| formula | system | method | remark | result |
|---|---|---|---|---|
| SrTiO<sub>3</sub> with the perovskite structure | (110) film clamped to the lattice of SrIrO3, space group Cc, pseudocubic axes a ≤ b | PBEsol on r²SCAN+rVV10 geometries | not checked against measurements; its symmetry isn't settled | mean Born dynamical charge of oxygen in the a direction -3.22 e; average Z*<sub>bb</sub>(O) -3.22 e; mean Z*<sub>cc</sub>(O) -3.06 e |
| the gas-phase dissociation PO(OMe) → P(OMe) + O | - | ωB97M-V//ωB97X-D3(BJ) | not checked against measurements | bond dissociation energy D_0 7.24 eV |